DFT results

r²SCAN+D3(BJ) run on tetragonal Mg5SeTe4 (I-4m2) finished: mean electron effective mass = 0.26 m_e
mBJ run on rhombohedral SnGe4SiN8 (R3m) finished: mean electron effective mass = 0.31 m_e